First-principles data

Cd/GaN(0001) interface
functional: r²SCAN with HSE06 band edges
remark: this method failed its lab check
n-type SBH: 0.59 eV
p-type SBH: 2.56 eV

tetragonal Ni$_{3}$P(110) contact on rock-salt KH(100)
functional: r²SCAN+rVV10 with HSE06 band edges
remark: this method failed a lab check: a barrier's change between two metals on one substrate
n-type SBH: 0.95 eV
p-type SBH: 3.56 eV

orthorhombic PdGe(101) contact on chalcopyrite MgGeP$_{2}$(110)
functional: r²SCAN+rVV10 with HSE06 band edges
remark: this method failed a lab check: a barrier's change between two metals on one substrate
n-type SBH: 1.18 eV
p-type SBH: 0.91 eV

Yb on AlP(001)
functional: r²SCAN with HSE06 band edges
remark: this method failed a lab check: a barrier's change between two contacts on one III–V crystal; this method failed a lab check: a barrier's change between two nitrides or other such compounds on Si or Ge
n-type SBH: 0.15 eV
p-type SBH: 2.11 eV

Ni4B3 on Ge(110)
functional: r²SCAN with HSE06 band edges
remark: this method failed its lab check
n-type SBH: 0.54 eV
p-type SBH: 0.11 eV

Zr$_{2}$Si/AlAs(001) interface
functional: r²SCAN with HSE06 band edges
remark: this method failed its lab check
n-type SBH: 0.76 eV
p-type SBH: 1.23 eV

Nb$_{6}$C$_{5}$/GaN(000$\bar{1}$) interface
functional: r²SCAN with HSE06 band edges
remark: this method failed its lab check
n-type SBH: 0.84 eV
p-type SBH: 2.32 eV

amorphous Sr0.8Dy0.2O1.1 on GaN
functional: r²SCAN with hybrid band edges
remark: a learned potential made the glass; this method failed a lab check: barrier for electrons; 4f levels left out
electron barrier from GaN into Sr$_{0.8}$Dy$_{0.2}$O$_{1.1}$: 1.261 eV

tetragonal Hf$_{2}$Si(101) contact on GaSe(0001) [P6$_{3}$/mmc]
functional: r²SCAN+rVV10 with HSE06 band edges
remark: this method failed a lab check: a barrier's change between two metals on one substrate
n-type SBH: 0.42 eV
p-type SBH: 1.38 eV

A15 Nb$_{3}$Au(111) contact on trigonal Ge$_{2}$Sb$_{2}$Te$_{5}$(0001)
functional: r²SCAN+rVV10 with HSE06 band edges
remark: this method failed a lab check: a barrier's change between two metals on one substrate
n-type SBH: 0.47 eV
p-type SBH: -0.13 eV

Be$_{5}$Au/Ge(111) interface
functional: r²SCAN with HSE06 band edges
remark: this method failed its lab check
n-type SBH: 0.73 eV
p-type SBH: -0.08 eV

MgIn/SiGe(110) interface
functional: r²SCAN with HSE06 band edges
remark: this method failed its lab check
n-type SBH: 0.70 eV
p-type SBH: 0.33 eV

PdBi$_{2}$/h-BN monolayer contact
functional: r²SCAN+rVV10 with HSE06 band edges
n-type SBH: 2.463 eV
p-type SBH: 3.158 eV

ZrAs on ZnO(000-1)
functional: r²SCAN with HSE06 band edges
remark: this method failed its lab check
n-type SBH: -0.14 eV
p-type SBH: 2.64 eV

RhGe/InGaAs$_{2}$(001) interface
functional: r²SCAN with HSE06 band edges
remark: this method failed a lab check: a barrier's change between two contacts on one III–V crystal; this method failed a lab check: a barrier's change between two nitrides or other such compounds on Si or Ge
n-type SBH: 0.06 eV
p-type SBH: 0.46 eV

MoRh$_{3}$/AlGaN$_{2}$(0001) interface
functional: r²SCAN with HSE06 band edges
remark: this method failed its lab check
n-type SBH: 2.34 eV
p-type SBH: 1.84 eV

cubic TaN(100) contact on monoclinic Zn$_{2}$V$_{2}$O$_{7}$(021)
functional: r²SCAN+rVV10 with HSE06 band edges
remark: this method failed a lab check: a barrier's change between two metals on one substrate
n-type SBH: 0.32 eV
p-type SBH: 3.13 eV

β-Ta$_{2}$N(10$\bar{1}$0) contact on β-NaN$_{3}$(01$\bar{1}$2)
functional: r²SCAN+rVV10 with HSE06 band edges
remark: this method failed a lab check: a barrier's change between two metals on one substrate
n-type SBH: 1.85 eV
p-type SBH: 3.39 eV

Si(001)/Pt$_{2}$Si(001) heterointerface with As atoms occupying Si sites, 1.69×10¹⁴ per cm²
functional: r²SCAN
remark: the Fermi level reaches a band edge; an idealized interface; this method failed its lab check
n-type Schottky barrier Φ$_{Bn}$: -0.01 eV
Schottky barrier height for holes: 0.79 eV

IrSn$_{2}$/GaAs(001) interface
functional: r²SCAN with HSE06 band edges
remark: this method failed its lab check
n-type SBH: 0.78 eV
p-type SBH: 0.45 eV

R-3m Sb(0001) on I41/a AgTcO4(001)
functional: r²SCAN+rVV10 with HSE06 band edges
remark: this method failed a lab check: a barrier's change between two metals on one substrate
n-type SBH: 0.26 eV
p-type SBH: 2.26 eV

Y$_{2}$SiO$_{5}$($\bar{1}$11)–Os(0001) interface
functional: r²SCAN+rVV10 with HSE06 band edges
n-type SBH: 3.38 eV

D022 NbGa$_{3}$(101) contact on tetragonal LaOF(101)
functional: r²SCAN+rVV10 with HSE06 band edges
remark: this method failed a lab check: a barrier's change between two metals on one substrate
n-type SBH: 2.78 eV
p-type SBH: 3.62 eV

orthorhombic ScGe$_{2}$(010) contact on pyrochlore La$_{2}$Zr$_{2}$O$_{7}$(110)
functional: r²SCAN+rVV10 with HSE06 band edges
remark: this method failed a lab check: a barrier's change between two metals on one substrate
n-type SBH: 1.46 eV
p-type SBH: 4.08 eV